MgZn5O6 (space group P31m) | GGA-PBE | calculated Eg (direct): 1.124 eV
wurtzite MgSe(11-20), film thickness 4.2 Å | GGA-PBEsol | surface energy γ: 0.43 J/m²